Simulation summary

According to PBEsol on HSE06 geometries, a vacancy–H defect pair (Va_N–H_i) in GaN (gallium mononitride) (charge +1, spin 1/2, about Cs symmetry, nucleus: Ga with 1 H at 1.79 Å and 3 N at 1.90 to 1.91 Å, 3.46 Å from the atom with the most spin) (remark: this charge is never the stable one; the isotropic part lacks core polarization) has an isotropic ⁶⁹Ga hyperfine coupling a of 112 MHz and an axial ⁶⁹Ga hyperfine coupling b (A∥ = a + 2b) of 9.19 MHz.

At the DFT-HSE06 level, a P substitutional on O in β-gallium sesquioxide (C2/m, No. 12) (charge +2, spin 1/2, on the O site with 3 Ga at a mean 1.91 Å, about C1 symmetry, nucleus: Ga with 3 O at 1.80 to 1.85 Å and 1 P at 2.24 Å, 2.24 Å from the atom with the most spin) (remark: this charge is never the stable one; the isotropic part lacks core polarization) shows an isotropic ⁶⁹Ga hyperfine coupling a of -39.3 MHz and an axial ⁶⁹Ga hyperfine coupling b (A∥ = a + 2b) of 2.99 MHz.

According to r²SCAN on HSE06 geometries, the C interstitial in GaAs (gallium monoarsenide) (charge +1, spin 1/2, about C2v symmetry, nucleus: Ga with 4 As at 2.44 to 2.45 Å, 6.21 Å from the atom with the most spin, mean of 2 alike) (remark: the isotropic part lacks core polarization; in a test radical the isotropic part was over 25% off the all-electron value) has an isotropic ⁶⁹Ga hyperfine coupling a of 11.7 MHz and an axial ⁶⁹Ga hyperfine coupling b (A∥ = a + 2b) of 0.43 MHz.

According to PBEsol on HSE06 geometries, a vacancy of P in zinc-blende GaP (F-43m) (charge +2, spin 1/2, about C3v symmetry, nucleus: Ga with 4 P at 2.35 to 2.40 Å, 6.84 Å from the atom with the most spin, mean of 3 alike) (remark: this charge is never the stable one; rough, as it's sensitive to the k-mesh; the isotropic part lacks core polarization) has an isotropic ⁶⁹Ga hyperfine coupling a of 7.12 MHz and an axial ⁶⁹Ga hyperfine coupling b (A∥ = a + 2b) of 1.21 MHz.

According to DD-PBE0 on HSE06 geometries, a Mg–F defect pair (Mg_Zn–F_i) in InGaZnO4 (indium gallium zinc oxide) (P2/m, No. 10) (Ga and Zn ordered in rows, charge 0, spin 1/2, about C1 symmetry, nucleus: Ga with 5 O at 1.88 to 2.12 Å, 3.55 Å from the atom with the most spin) (remark: a lower, rearranged state exists; the isotropic part lacks core polarization) has an isotropic ⁶⁹Ga hyperfine coupling a of -34.8 MHz and an axial ⁶⁹Ga hyperfine coupling b (A∥ = a + 2b) of 2.76 MHz.